r²SCAN run on FePd8CuNi (space group Cm) (remark: doubtful) finished: average DOS within approximately ±0.4 eV of the Fermi level = 0.793 states/eV per atom
HSE run on cubic FeSeS (space group #198), (001) surface plane, 5.5 Å film finished: valence band maximum below the vacuum level = 5.96 eV